Simulation summary

Q: What does DFT (PBEsol) give for Zr3C2 (space group R3m)?
A: The (ρλ)_ab is 20.33 10⁻¹⁶ Ω m², the ρλ along the c-axis is 53.87 10⁻¹⁶ Ω m², the Poisson's ratio (Hill) is 0.310, the longitudinal acoustic velocity (polycrystalline average) is 5.983 km/s, the isotropic aggregate VS is 3.137 km/s and the elastic-constant Debye temperature TD is 420.5 K.

Q: What does PET-MAD-S 1.6 (machine-learned potential) give for Ag2ZnSnS4 (space group I-4)?
A: The wavenumber of the lowest-lying optical phonon at the Brillouin zone centre (negative if imaginary) is 33.91 cm-1.

Task: estimate the DFT (PBEsol) result for tetragonal Pt₂Si.
Answer: wavenumber of the lowest-lying optical phonon at the Brillouin zone centre (negative if imaginary) 137.4 cm-1

Q: What does PET-OMAD-S (machine-learned potential) give for LaInS₂ (space group R-3m)?
A: The wavenumber of the lowest-lying optical phonon at the Brillouin zone centre (negative if imaginary) is 48.12 cm-1.

Task: estimate the hybrid DFT (HSE06) result for MnNi₅ (space group Cmmm).
Answer: density of states within about 0.2 eV of the Fermi energy 0.291 states/eV per atom, electron spin polarization in an energy window around EF -24.82 %, G_VRH 71.42 GPa, Hill-averaged Young's modulus 182.9 GPa, maximum local spin moment 4.001 μ_B and Poisson's ratio (Hill) 0.280

Task: estimate the vdW-DF-cx result for Ba₂SnSbO₆ (space group Fm-3m).
Answer: enthalpy of formation -2.3 eV per atom

Task: estimate the HSE06+BSE result for TiSnO₄ (space group I-4m2).
Answer: binding energy Eb of the lowest-energy direct exciton 0.777 eV and index of refraction n at a wavelength of 589 nm accounting for electron-hole attraction 2.292

Q: What does hybrid DFT (HSE06) give for rutile SnO2 (space group P42/mnm) (+2.4% biaxial strain in the (110) plane)?
A: The calculated Eg (direct) is 2.282 eV.
When unstrained SnO2 (P42/mnm) is measured, the band gap is 3.6 eV (bulk).

Task: estimate the PET-OMat-S (machine-learned potential) result for Cu₂ZnSnSeTe₃ (space group Cm) (+3% biaxial strain in the (001) plane).
Answer: strain energy 8.607 meV atom⁻¹ and mean in-plane stress (negative in compression) 1.591 GPa

Task: estimate the PBEsol+D3(BJ) result for ordered In₀.₅Ga₀.₅S (space group Pmn2₁) (remark: doubtful: it includes the strain energy of another functional's geometry).
Answer: mixing enthalpy with respect to Pnnm InS and Pnnm GaS 5.791 meV atom⁻¹

Q: What does DFT (PBEsol) give for ordered MgS₀.₈Te₀.₂ (space group R3m)?
A: The elastic-constant Debye temperature TD is 286.8 K.

Task: estimate the r²SCAN+D3(BJ) result for ZrSSe (space group P2₁/m) (remark: without LO-TO splitting).
Answer: highest Γ-point phonon frequency 318 cm-1

Q: What does DFT (PBEsol) give for CaSc₂Ir₃ (space group P4/mmm)?
A: The enthalpy of formation is -0.7 eV per atom.

Task: estimate the DFT (LDA) result for TiNbGeC (space group P-6m2).
Answer: calculated band gap 0.0 eV

Q: What does DFT (r2SCAN) give for Sc₂AlN₃ (space group I4/mmm) (+2.25% uniaxial strain along [001])?
A: The mean atomic volume is 11 A^3/atom.

Q: What does PET-OMAD-S (machine-learned potential) give for ordered Hf₀.₅Zr₀.₅ZnCuAl (space group P-4m2)?
A: The wavenumber of the lowest-lying optical phonon at the Brillouin zone centre (negative if imaginary) is 34.71 cm-1.